Simulation summary

* rhombohedral Mn₃MoSe₆ (0001) (R3̄): RPBE RPBE-calculated hydrogen adsorption energy ΔE_H* 0.48 eV